{"compound": "cadmium metastannate", "space_group": "R32", "method": "PBEsol+D3(BJ)", "ΔHf [eV atom⁻¹]": -1.51}
{"compound": "Zn7S5SeTe", "space_group": "R3m", "method": "GGA-PBEsol", "ΔHf [eV atom⁻¹]": -0.46}
{"compound": "BaCo4InO7 (barium cobalt indium oxide)", "space_group": "F-43m", "method": "r²SCAN", "ΔHf [eV atom⁻¹]": -1.63}
{"compound": "Sr3IrO6 (strontium iridium oxide)", "space_group": "Fm-3m", "method": "MACE-MPA-0 (machine-learned potential)", "ΔHf [eV atom⁻¹]": -2.11}
{"compound": "MoReSe2Te2", "space_group": "P-6m2", "method": "r²SCAN", "remark": "doubtful: it includes the strain energy of another functional's geometry", "ΔHf [eV atom⁻¹]": -0.21}
{"compound": "NaBaCdP", "space_group": "P4/nmm", "method": "r²SCAN", "ΔHf [eV atom⁻¹]": -0.44}
{"compound": "C16H4F6P2O2", "space_group": "P-1", "method": "DFT-LDA", "remark": "doubtful: it includes the strain energy of another functional's geometry", "ΔHf [eV atom⁻¹]": -0.42}
{"compound": "Pb3ZnS4 (lead zinc sulfide)", "space_group": "P4/mmm", "method": "PET-MAD-S 1.6 (machine-learned potential)", "ΔHf [eV atom⁻¹]": -0.61}
{"compound": "In5Te6", "space_group": "C2/m", "method": "optB88-vdW", "remark": "doubtful: it includes the strain energy of another functional's geometry", "ΔHf [eV atom⁻¹]": -0.28}
{"compound": "MgCd2Sn2Te5 (magnesium cadmium tin telluride)", "space_group": "R-3m", "method": "SevenNet-l3i5 (machine-learned potential)", "ΔHf [eV atom⁻¹]": -0.38}
{"compound": "Ti4Co2AgIn4", "space_group": "P2/m", "method": "GGA-PBEsol", "ΔHf [eV atom⁻¹]": -0.28}
{"compound": "intermetallic Co3PtCu2", "space_group": "Amm2", "method": "MACE-MPA-0 (machine-learned potential)", "ΔHf [eV atom⁻¹]": 0.04}
{"compound": "TaWO5 (tantalum tungsten oxide)", "space_group": "C2/c", "method": "r²SCAN", "remark": "doubtful: it includes the strain energy of another functional's geometry", "ΔHf [eV atom⁻¹]": -2.50}
{"compound": "KLaSSe", "space_group": "R3m", "method": "GGA-PBEsol", "ΔHf [eV atom⁻¹]": -1.86}
{"compound": "Rb2SCl4", "space_group": "I4/mmm", "method": "MACE-MPA-0+D3(BJ) (machine-learned potential)", "ΔHf [eV atom⁻¹]": -1.39}
{"compound": "HfNbCSi", "space_group": "P-3m1", "method": "RPA@r2SCAN", "ΔHf [eV atom⁻¹]": -0.71}
{"compound": "intermetallic Co3Ga2Al", "space_group": "I4/mmm", "system": "I4/mmm ordering, 67% unlike pairs", "method": "r²SCAN", "ΔHf [eV atom⁻¹]": -0.32}
{"compound": "Lu3Co2Zn", "space_group": "P4/mmm", "method": "BEEF-vdW", "ΔHf [eV atom⁻¹]": -0.29}
{"compound": "Sr2Hg3ZnGa4", "space_group": "P-4m2", "method": "r²SCAN", "ΔHf [eV atom⁻¹]": -0.38}
{"compound": "PtNi3SiGe", "space_group": "P-6m2", "method": "HSE", "remark": "doubtful: it includes the strain energy of another functional's geometry", "ΔHf [eV atom⁻¹]": -0.36}
{"compound": "FeCo5Ge3", "space_group": "P63/mcm", "method": "GGA-PBEsol", "ΔHf [eV atom⁻¹]": -0.17}
{"compound": "Pb3SnSe4 (lead tin selenide)", "space_group": "I4/mmm", "method": "LAK", "ΔHf [eV atom⁻¹]": -0.61}
{"compound": "La2MoO2 (lanthanum molybdenum oxide)", "space_group": "I4/mmm", "method": "GGA-PBEsol", "remark": "doubtful: a missing or small moment may come from starting with too little spin, or none", "ΔHf [eV atom⁻¹]": -1.41}
{"compound": "Ti2Fe2RhPdAl2", "space_group": "P-4m2", "method": "rVV10", "ΔHf [eV atom⁻¹]": -0.64}
{"compound": "ordered Hf1.5Ti0.5BiAs", "space_group": "P-3m1", "system": "P-3m1 ordering, 0% unlike pairs", "method": "vdW-DF3-opt1", "remark": "doubtful: it includes the strain energy of another functional's geometry", "ΔHf [eV atom⁻¹]": -0.66}
{"compound": "Hg2ZnSeTe2", "space_group": "P3m1", "method": "HSE", "remark": "doubtful: it includes the strain energy of another functional's geometry", "ΔHf [eV atom⁻¹]": -0.38}
{"compound": "LaAlO (lanthanum aluminum oxide)", "space_group": "P4/nmm", "method": "MACE-MPA-0 (machine-learned potential)", "ΔHf [eV atom⁻¹]": -1.99}
{"compound": "intermetallic Pt2In", "space_group": "P63/mmc", "method": "AM05", "remark": "doubtful: it includes the strain energy of another functional's geometry", "ΔHf [eV atom⁻¹]": -0.33}
{"compound": "HfNbZr2Ti4As4", "space_group": "Amm2", "method": "DFT-LDA", "remark": "doubtful: it includes the strain energy of another functional's geometry", "ΔHf [eV atom⁻¹]": -0.95}
{"compound": "Rb2SnPo2", "space_group": "Ibam", "method": "N12", "remark": "doubtful: it includes the strain energy of another functional's geometry", "ΔHf [eV atom⁻¹]": -0.51}
{"compound": "NbV5C2As2", "space_group": "Amm2", "method": "r²SCAN", "ΔHf [eV atom⁻¹]": -0.60}
{"compound": "CoAu5", "space_group": "Cmmm", "method": "DFT-LDA", "remark": "not the ground state; doubtful: it includes the strain energy of another functional's geometry", "ΔHf [eV atom⁻¹]": 0.18}